Computed values

reaction EtCpH* → (EtCp)* + H* on Ni/Si-terminated NiSi(111), EtCpH: 1-ethylcyclopentadiene / RPBE//rev-vdW-DF2 / Ea from the adsorbed reactant: 0.63 eV / apparent activation energy relative to the gas-phase reactant: 0.05 eV
conversion of RuCl4* + SiCl3* to RuCl3* + SiCl4* on the Ru/Si-terminated (110) slab of RuSi in its CsCl-type phase / harmonic transition-state theory on r2SCAN+rVV10//rev-vdW-DF2 (remark: the same calculation in rev-vdW-DF2 missed its lab check on barriers; the barrier may be too low, as DFT didn't follow the whole path; only an estimate, as no saddle converged) / log10(kf/s⁻¹) at 200 °C, per site at unit coverages: -1.1 / log10(kf/s⁻¹) at 300 °C, per site at unit coverages: 1.3 / log10(kf/s⁻¹) at 400 °C, per site at unit coverages: 3.1 / log10 of the reverse rate constant in s⁻¹ at 300 °C, per site at unit coverages: 10.3
Ru(0001) surface with a 1/4 ML p(2×2) oxygen adlayer in hcp hollow sites, surface O atom (bonded to 3 Ru, and to Mo of the adsorbate; 0.3 Å above the adsorbate-free surface's top heavy atom) beside intact adsorbed MoO2Cl2, θ = 0.99 nm⁻² / r2SCAN ΔSCF on r2SCAN+rVV10 geometries (remark: its lab check passed, but had no case like this; at best metastable, as a reacted form is lower) / O 1s core-electron binding energy (CEBE) from EF on a scale anchored to one measured line: 530.50 eV
1H-WSe2 monolayer, free-standing, with one top-side Se point vacancy and one Sn atom, landing site for approach from below / r2SCAN+rVV10 / net atomic charge of Sn from Bader analysis: 0.19 e / μ_Sn (Hirshfeld): 1.44 μB / N↑ − N↓: 2 μB / shortest Sn–Se distance d_min: 2.69 Å
the gas-phase dissociative electron attachment e⁻ + Pt(PF3)4 → Pt(PF3)3 + PF3⁻ / r2SCAN-D4//ωB97X-D3(BJ) (remark: not checked against measurements) / minimum energy thermochemically required for the reaction at 0 K: 1.58 eV
one Cl atom filling a single Ta vacancy 4.2 Å beneath the Si-terminated (10-12) facet of TaSi2, Cl moves off-site on relaxation / r2SCAN+rVV10 on rescaled rev-vdW-DF2 geometries (remark: the same calculation in rev-vdW-DF2 missed its lab check on pure metals) / formation energy of substitutional Cl on the Ta site relative to HCl(g) − 1/2 H2(g) and Ta(s): 6.01 eV
gas-phase DI channel e⁻ + AlClI → 2e⁻ + AlCl⁺ + I / r2SCAN-D4//ωB97X-D3(BJ) (remark: not checked against measurements) / minimum energy thermochemically required for the reaction at 0 K: 10.89 eV
amorphous 1:4:1 indium-gallium-zinc oxide, O atom (of those within 4 Å) whose 1s level changes most at an O vacancy holding one H (charge -1; with two electrons trapped on metals) / LAK on r2SCAN geometries (remark: such values missed their lab check; a learned potential made the glass; some sites may ionize in a larger cell; some sites include a lasting rearrangement of the glass; most sites are probably less stable than at charge +1) / mean magnitude of the ¹⁷O quadrupolar coupling constant C_Q over 6 sites: 4.78 MHz / 6-site minimum of the magnitude of C_Q = eQV_zz/h for O-17: 2.59 MHz / maximum absolute nuclear quadrupole coupling constant C_Q of oxygen-17 among 6 sites: 6.53 MHz / SD (1σ) of abs(C_Q) for ¹⁷O over 6 sites: 1.38 MHz